First-principles data

r2SCAN+rVV10 predicts that an antipolar Pbca Hf0.5Zr0.5O2 (211) slab in vacuum (5 cation layers) (indexed with a = 10.0 Å, b = 5.2 Å, c = 5.1 Å, Hf and Zr on alternating planes, each surface with 4 × (2 F in place of one O) per 90 Å²) (remark: not checked against measurements) has an interlayer relaxation between cation layers 1 and 2 relative to the bulk (numbered from the surface with the higher vacuum level) of 0.0 %, an interlayer relaxation between cation layers 2 and 3 relative to the bulk (numbered from the surface with the higher vacuum level) of -0.1 %, an interlayer relaxation between cation layers 3 and 4 relative to the bulk (numbered from the surface with the higher vacuum level) of -0.1 % and an interlayer relaxation between cation layers 4 and 5 relative to the bulk (numbered from the surface with the higher vacuum level) of 0.0 %.
r2SCAN+rVV10 predicts that an isolated GaN(0001) slab of 6 cation planes built from the P6_3mc wurtzite phase (adsorption of OH⁻ at the positive polar face and H⁺ at the opposite face, each at an areal density of 1 per 35 Å², 2×2 cell) (remark: not checked against measurements; without spin, though a triplet is lower in r2SCAN+rVV10; it may have no barrier to the lower form; only metastable) has an interlayer relaxation between cation layers 1 and 2 relative to the bulk (numbered from the positive polar surface) of 0.3 %, an interlayer relaxation between cation layers 2 and 3 relative to the bulk (numbered from the positive polar surface) of -0.3 %, an interlayer relaxation between cation layers 3 and 4 relative to the bulk (numbered from the positive polar surface) of -0.5 %, an interlayer relaxation between cation layers 4 and 5 relative to the bulk (numbered from the positive polar surface) of -0.3 % and an interlayer relaxation between cation layers 5 and 6 relative to the bulk (numbered from the positive polar surface) of 0.2 %.
r2SCAN+rVV10 gives an isolated (0001)-oriented La2O3 film with 6 cation layers, taken from the hexagonal P-3m1 structure (hkl in the 3.9 × 3.9 × 6.1 Å cell setting, 2×2 surface supercell, pristine surfaces) (remark: this method missed its lab check) a Δd_1,2/d_bulk (cation layers counted from the surface, average of both surfaces) of 0.2 %, a Δd_2,3/d_bulk (cation layers counted from the surface, average of both surfaces) of 0.1 % and a Δd_3,4/d_bulk (cation layers counted from the surface, average of both surfaces) of 0.1 %.